First-principles data

orthorhombic ordered Sr$_{0.5}$Ca$_{0.5}$PbO$_3$ (space group Pmc2$_1$, no. 26)
functional: GGA-PBEsol
wavenumber of the lowest-lying optical phonon at the Brillouin zone centre (negative if imaginary): 42.00 cm-1

monoclinic ordered LiScS$_{0.5}$Te$_{1.5}$ (space group C2, no. 5)
functional: MACE-MPA-0 (machine-learned potential)
wavenumber of the lowest-lying optical phonon at the Brillouin zone centre (negative if imaginary): 47.58 cm-1

cubic F6 Ga2 Pd1 (space group Fm$\bar{3}$m, no. 225)
functional: GGA-PBEsol
wavenumber of the lowest-lying optical phonon at the Brillouin zone centre (negative if imaginary): -58.67 cm-1
linear birefringence (e-ray index minus o-ray index): 0.000

tetragonal Al1 Cu1 Mg2 Se4 (space group I$\bar{4}$2m, no. 121)
functional: PET-OMAD-S (machine-learned potential)
wavenumber of the lowest-lying optical phonon at the Brillouin zone centre (negative if imaginary): 64.83 cm-1
average lattice thermal conductivity at room temperature: 5.347 W/mK
lattice thermal conductivity κ$_⊥$ (normal to c) at room temperature: 5.655 W/mK
c-axis lattice thermal conductivity at room temperature: 4.731 W/mK
orientation-averaged phonon thermal conductivity at room temperature for isotopically pure material: 5.462 W/mK

Cs3WO3F3 (space group R3)
functional: CHGNet 0.3.0 (machine-learned potential)
wavenumber of the lowest-lying optical phonon at the Brillouin zone centre (negative if imaginary): 19.58 cm-1

tetragonal ordered Mg$_{0.5}$Zn$_{0.5}$BeS$_2$ (space group P$\bar{4}$2m, no. 111), +2% (001) biaxial strain
functional: GGA-PBEsol
wavenumber of the lowest-lying optical phonon at the Brillouin zone centre (negative if imaginary): 110.6 cm-1

monoclinic Hf1 Mn1 Ti4 (space group C2/m, no. 12), -1.2% (001) biaxial strain
functional: MACE-MPA-0 (machine-learned potential)
wavenumber of the lowest-lying optical phonon at the Brillouin zone centre (negative if imaginary): 99.56 cm-1

tetragonal Al3 Cu1 Pd4 (space group P4/mmm, no. 123)
functional: PET-MAD-S 1.6 (machine-learned potential)
wavenumber of the lowest-lying optical phonon at the Brillouin zone centre (negative if imaginary): 75.11 cm-1

trigonal C5 Si3 Ta2 (space group P3m1, no. 156)
functional: GGA-PBEsol
wavenumber of the lowest-lying optical phonon at the Brillouin zone centre (negative if imaginary): 56.40 cm-1

rhombohedral B2 Fe1 In1 O6 (space group R$\bar{3}$, no. 148)
functional: MACE-MPA-0 (machine-learned potential)
remark: not the ground state
wavenumber of the lowest-lying optical phonon at the Brillouin zone centre (negative if imaginary): 167.2 cm-1

Cd3ZnTe4 (space group Amm2), +3% uniaxial strain along [100], other dimensions held
functional: PET-OMat-S+D3(BJ) (machine-learned potential)
wavenumber of the lowest-lying optical phonon at the Brillouin zone centre (negative if imaginary): 23.38 cm-1

rhombohedral ordered Mg$_{0.4}$Hg$_{0.2}$Zn$_{0.4}$Te (space group R3m, no. 160), [0001]–[11$\bar{2}$0] shear strain: +6.75%
functional: GGA-PBEsol
wavenumber of the lowest-lying optical phonon at the Brillouin zone centre (negative if imaginary): 14.24 cm-1

tetragonal Be1 Li1 O4 V1 (space group I$\bar{4}$, no. 82), +0.75% (100) biaxial strain
functional: r2SCAN meta-GGA
wavenumber of the lowest-lying optical phonon at the Brillouin zone centre (negative if imaginary): 226.0 cm-1
mean high-frequency relative permittivity: 3.335
isotropically averaged refractive index n(λ → ∞): 1.826

tetragonal As2 Bi1 Cs1 Zn4 (space group P4/mmm, no. 123), at 2 GPa
functional: r2SCAN meta-GGA
wavenumber of the lowest-lying optical phonon at the Brillouin zone centre (negative if imaginary): -45.28 cm-1

hexagonal As1 C2 Sb1 Zr4 (space group P$\bar{6}$m2, no. 187)
functional: GGA-PBEsol
wavenumber of the lowest-lying optical phonon at the Brillouin zone centre (negative if imaginary): 85.38 cm-1
ρ$_{ph}$(300 K) in the ab plane: 35.41 micro-ohm cm
c-axis electron-phonon resistivity at room temperature: 104.5 micro-ohm cm
electron-phonon coupling constant λ: 0.644
average distance an electron travels between collisions at room temperature: 3.709 nm

orthorhombic Cu1 Sn4 (space group Ccce, no. 68), uniaxial strain ε = +2% along [010]
functional: GGA-PBEsol
wavenumber of the lowest-lying optical phonon at the Brillouin zone centre (negative if imaginary): 36.10 cm-1

cubic ordered BaZr$_{0.5}$Ti$_{0.5}$S$_3$ (space group Fm$\bar{3}$m, no. 225)
functional: MACE-MPA-0 (machine-learned potential)
wavenumber of the lowest-lying optical phonon at the Brillouin zone centre (negative if imaginary): -88.38 cm-1

monoclinic S2 Se2 Te3 Zn7 (space group C2/m, no. 12), in the Sn$_7$S$_2$Se$_2$Te$_3$ lattice
functional: r2SCAN meta-GGA
wavenumber of the lowest-lying optical phonon at the Brillouin zone centre (negative if imaginary): -87.83 cm-1

orthorhombic Ge1 Si5 (space group Imm2, no. 44), uniaxial strain ε = -1.5% along [010]
functional: r2SCAN meta-GGA
wavenumber of the lowest-lying optical phonon at the Brillouin zone centre (negative if imaginary): 123.4 cm-1
average lattice thermal conductivity at room temperature: 65.22 W/mK
orientation-averaged phonon thermal conductivity at room temperature for isotopically pure material: 72.26 W/mK

tetragonal Cs1 Cu1 K4 O2 Se1 (space group P4/mmm, no. 123), uniaxial strain ε = -0.75% along [001]
functional: r²SCAN+D3(BJ)-ATM
wavenumber of the lowest-lying optical phonon at the Brillouin zone centre (negative if imaginary): 52.81 cm-1
mean high-frequency relative permittivity: 3.215
isotropically averaged refractive index n(λ → ∞): 1.793

NbPt2 (space group Fd-3m), on the lattice of NbCo2
functional: r2SCAN meta-GGA
wavenumber of the lowest-lying optical phonon at the Brillouin zone centre (negative if imaginary): -96.97 cm-1

rhombohedral Cu1 Ga1 La1 Ni1 (space group R3m, no. 160), uniaxial strain ε = -3% along [1$\bar{1}$00]
functional: GGA-PBEsol
wavenumber of the lowest-lying optical phonon at the Brillouin zone centre (negative if imaginary): 83.58 cm-1

orthorhombic Pd2 V1 (space group Immm, no. 71), uniaxial strain ε = -2.4% along [001]
functional: HSE06 hybrid DFT
wavenumber of the lowest-lying optical phonon at the Brillouin zone centre (negative if imaginary): 135.8 cm-1

PdInSn (space group Ima2)
functional: PET-OMat-S (machine-learned potential)
wavenumber of the lowest-lying optical phonon at the Brillouin zone centre (negative if imaginary): 65.42 cm-1